Simulation summary

At the PET-OMAD-S+D3(BJ) (machine-learned potential) level, the AsGaInP (112̄0) surface (P3m1) (d_slab = 6.2 Å) shows a surface energy of 0.89 J/m².

At the r²SCAN level, a neutral B interstitial in Au2InGa2 (P63/mmc) (30-atom cell) shows a density of states within about 0.4 eV of the Fermi level of 0.299 states/eV per atom.